First-principles data

According to HSE, K₃BiTe₃ (#198) has a computed electronic band gap of 2.2 eV.

At the G0W0 with spin-orbit coupling level, CsKI2 (P4/nmm) shows a computed electronic band gap of 6.1 eV.

At the the bands' velocities (r2SCAN, with PBEsol's spin-orbit correction) level, PtAg₂H₂ (#63) (spin-orbit: if heavy) shows a plasma energy ħω_p calculated with r2SCAN, including any SOC shift of 5.33 eV.

According to HSE, GeOF₂ (#15) has a magnetic moment per atom of 0.0 μB/atom.

According to HSE06 with spin-orbit coupling where it matters, over all directions, MgAs₂Cl₂ (#166) has a CBM effective mass of 0.35 m_e.

According to r2SCAN, with independent particles, rocksalt scandium arsenide (#225) has an extinction coefficient k of the film at 365 nm of 2.17 and a real part of the film's complex refractive index at 365 nm of 2.92.

According to r²SCAN, Pd2TiO6 (C2/m) has a computed electronic band gap of 1.4 eV.

At the HSE level, yttrium scandate (YScO₃) (#73) shows a computed direct band gap of 5.64 eV.

At the r2SCAN+U+rVV10 level, V₂BrClF₄ (#10) shows a largest local moment of 1.53 μB, a μ0M of 0.00 T and an energy of the lowest non-ferromagnetic order relative to the ferromagnetic state of -11 meV per magnetic atom.

At the HSE level, Lu₂MoO₆ (#15) (temperature: 300) shows a lattice thermal cond. κ_latt ∥ c (T = 300 K, HSE06, Boltzmann eq.) of 2.72 W m⁻¹ K⁻¹.

According to GGA-PBEsol, BaN₄ (#139) has a magnetic moment per atom of 0.0 μB/atom.

At the r²SCAN level, Rb₂Ba₃Ta₂W₂O₁₅ (#164) shows a D_calc of 7.74 g/cm^3 and a cohesive energy per atom of 6.30 eV/atom.